Formula & System & Theory & Remark & Result \\
\hline
amorphous In-Ga-Zn oxide (In:Ga:Zn = 1:1:2) & Zn atom (neighbours O at 1.95, 1.98 and 2.11 Å; nearest metal Zn at 2.73 Å; 2.84 Å from the defect) with the most spin in its sphere at an O vacancy holding one H (charge 0; as H on metal; the missing O was bonded to 1 Ga and 2 Zn; nearest metals Ga at 1.8 Å, Zn at 2.1 Å, Zn at 2.7 Å, Zn at 2.8 Å and Zn at 3.7 Å) & HSE06 on r2SCAN geometries & a learned potential made the glass; it may ionize in a larger cell; this form is never the stable one in HSE06 & s-like net spin within the atom's PAW radius 0.100 electrons; p component of the local spin magnetization in the PAW sphere 0.052 electrons; d-orbital spin population in the atom's PAW sphere 0.001 electrons \\
amorphous InGaZnO_x (In/Ga/Zn molar ratio 2/3/1) & In atom (neighbours O at 2.17, 2.18, 2.19, 2.21 and 2.36 Å; H at 1.98 Å; nearest metal In at 2.98 Å; 1.98 Å from the defect) at an O vacancy holding one H (charge 0; as H on metal; the missing O was bonded to 1 In and 2 Ga; nearest metals Ga at 1.8 Å, Ga at 1.9 Å, In at 2.2 Å, Ga at 3.5 Å and Ga at 3.8 Å) & r2SCAN & a learned potential made the glass; this form is never the stable one in HSE06 & s-like net spin within the atom's PAW radius 0.007 electrons; p component of the local spin magnetization in the PAW sphere 0.009 electrons; d-orbital spin population in the atom's PAW sphere 0.003 electrons \\
a-InGaZnO$_{4}$ model prepared by cooling at 270 K/ps & Ga atom (neighbours O at 1.80, 1.83 and 1.90 Å; nearest metal In at 2.95 Å; 1.83 Å from the defect) with the most spin in its sphere at an O vacancy (charge +1; the missing O was bonded to 2 In and 1 Ga; nearest metals Ga at 1.8 Å, In at 2.0 Å, In at 2.5 Å, Ga at 3.5 Å and In at 3.5 Å) & LAK on r2SCAN geometries & a learned potential made the glass; this form is never the stable one in HSE06 & s-like net spin within the atom's PAW radius 0.114 electrons; p component of the local spin magnetization in the PAW sphere 0.110 electrons; d-orbital spin population in the atom's PAW sphere 0.003 electrons \\
amorphous InGaZnO_x (In/Ga/Zn molar ratio 1/4/1) & O atom (neighbours Ga at 1.90 Å (which has 4 O), Ga at 1.91 Å (3 O), Zn at 2.07 Å (3 O), Zn at 2.20 Å (4 O); 2.7 Å from the defect) at an O vacancy holding one H (charge 0; as H on metal; the missing O was bonded to 1 In, 1 Ga and 2 Zn; nearest metals Zn at 1.7 Å, Zn at 1.9 Å, Ga at 2.2 Å, In at 2.4 Å and Ga at 3.5 Å) & HSE06 on r2SCAN geometries & a learned potential made the glass; this form is never the stable one in HSE06 & s-like net spin within the atom's PAW radius 0.009 electrons; p component of the local spin magnetization in the PAW sphere 0.052 electrons \\
amorphous gallium zinc oxide with an atomic Ga:Zn ratio of 1:1 & H atom (neighbours Zn at 1.78 Å (which has 3 O), Zn at 1.80 Å (3 O); nearest O at 2.45 and 2.48 Å; H at 1.52 Å) at an O vacancy holding two H (charge +1; as two H on metals; the missing O was bonded to 2 Ga and 1 Zn; nearest metals Ga at 2.0 Å, Zn at 2.0 Å, Ga at 2.4 Å, Zn at 3.1 Å and Ga at 3.2 Å) & HSE06 on r2SCAN geometries & a learned potential made the glass; the structure isn't a minimum in HSE06; this form is never the stable one in HSE06 & s-like net spin within the atom's PAW radius 0.122 electrons \\
amorphous InGaZnO_x (In/Ga/Zn molar ratio 10/1/1) & In atom (neighbours O at 2.15, 2.17, 2.17, 2.19, 2.20 and 2.26 Å; nearest metal Ga at 3.02 Å; 5.28 Å from the defect) at an O vacancy (charge +1; the missing O was bonded to 3 In; nearest metals In at 1.7 Å, In at 2.1 Å, In at 2.7 Å, In at 3.0 Å and In at 3.5 Å) & LAK on r2SCAN geometries & a learned potential made the glass; the structure isn't a minimum in HSE06; this form is never the stable one in HSE06 & s-like net spin within the atom's PAW radius 0.001 electrons; p component of the local spin magnetization in the PAW sphere 0.002 electrons; d-orbital spin population in the atom's PAW sphere 0.001 electrons \\
amorphous gallium zinc oxide with an atomic Ga:Zn ratio of 1:2 & H atom (neighbours Zn at 1.74 Å (which has 4 O), Zn at 1.83 Å (4 O), Zn at 1.87 Å (4 O); nearest O at 2.28 and 2.35 Å) at interstitial H (charge 0; as H on metal; nearest metals Zn at 1.7 Å, Zn at 1.8 Å, Zn at 1.9 Å, Zn at 2.8 Å and Zn at 3.5 Å) & HSE06 on r2SCAN geometries & a learned potential made the glass; the structure isn't a minimum in HSE06; this form is never the stable one in HSE06 & s-like net spin within the atom's PAW radius 0.180 electrons \\
amorphous indium zinc oxide with an atomic In:Zn ratio of 2:1 & In atom (neighbours O at 2.05, 2.12, 2.18, 2.29, 2.31 and 2.54 Å; nearest metal In at 3.23 Å; 4.47 Å from the defect) at an O vacancy (charge +1; the missing O was bonded to 4 In; nearest metals In at 1.7 Å, In at 2.4 Å, In at 2.5 Å, In at 2.8 Å and Zn at 3.6 Å) & LAK on r2SCAN geometries & a learned potential made the glass; it may ionize in a larger cell; this form is never the stable one in HSE06 & s-like net spin within the atom's PAW radius 0.002 electrons; p component of the local spin magnetization in the PAW sphere 0.000 electrons; d-orbital spin population in the atom's PAW sphere 0.001 electrons \\
amorphous InGaZnO_x (In/Ga/Zn molar ratio 2/1/1) & In atom (neighbours O at 2.12, 2.16, 2.20 and 2.27 Å; nearest metal Ga at 3.18 Å; 2.02 Å from the defect) with the most spin in its sphere at an O vacancy (charge +1; the missing O was bonded to 2 In and 1 Ga; nearest metals In at 2.0 Å, In at 2.1 Å, Ga at 2.8 Å, Zn at 3.7 Å and Ga at 3.8 Å) & LAK on r2SCAN geometries & a learned potential made the glass; this form is never the stable one in HSE06 & s-like net spin within the atom's PAW radius 0.140 electrons; p component of the local spin magnetization in the PAW sphere 0.095 electrons; d-orbital spin population in the atom's PAW sphere -0.003 electrons \\
amorphous Ga-Zn oxide (Ga:Zn = 2:1) & O atom (neighbours Ga at 1.82 Å (which has 4 O), Ga at 1.90 Å (3 O), Ga at 1.90 Å (4 O); 2.93 Å from the defect) at an O vacancy holding one H (charge 0; as H on metal; the missing O was bonded to 3 Ga; nearest metals Ga at 1.6 Å, Ga at 1.9 Å, Ga at 2.1 Å, Ga at 3.6 Å and Ga at 3.6 Å) & r2SCAN & a learned potential made the glass; this form is never the stable one in HSE06 & s-like net spin within the atom's PAW radius 0.010 electrons; p component of the local spin magnetization in the PAW sphere 0.076 electrons \\
amorphous Ga-Zn oxide (Ga:Zn = 5:1) & Ga atom (neighbours O at 1.82, 1.84, 1.86 and 1.97 Å; nearest metal Ga at 3.08 Å; 4.47 Å from the defect) at an O vacancy holding one H (charge 0; as H on metal; the missing O was bonded to 3 Ga; nearest metals Ga at 1.8 Å, Ga at 2.0 Å, Ga at 2.1 Å, Ga at 3.2 Å and Ga at 3.4 Å) & r2SCAN & a learned potential made the glass; it may ionize in a larger cell; this form is never the stable one in HSE06 & s-like net spin within the atom's PAW radius 0.011 electrons; p component of the local spin magnetization in the PAW sphere 0.004 electrons; d-orbital spin population in the atom's PAW sphere 0.000 electrons \\
amorphous InGaZnO_x (In/Ga/Zn molar ratio 1/2/1) & Ga atom (neighbours O at 1.84, 1.91, 1.91 and 1.92 Å; nearest metal In at 3.06 Å; 4.52 Å from the defect) at an O vacancy (charge +1; the missing O was bonded to 1 In, 1 Ga and 1 Zn; nearest metals In at 1.9 Å, Zn at 2.0 Å, Ga at 2.7 Å, Zn at 3.4 Å and Ga at 3.5 Å) & r2SCAN & a learned potential made the glass; it may ionize in a larger cell; this form is never the stable one in HSE06 & s-like net spin within the atom's PAW radius 0.004 electrons; p component of the local spin magnetization in the PAW sphere 0.001 electrons; d-orbital spin population in the atom's PAW sphere 0.001 electrons \\